First-principles data

Li2Ga2SeSTe2 in P1 | DFT-PBEsol | formation energy per atom -0.76 eV per atom
Ag₂H₆N₂IBr in Pm, monoclinic | mBEEF (remark: doubtful: it relaxed to a cell whose proportions differ from the given one's by over 8%) | formation energy per atom -0.41 eV per atom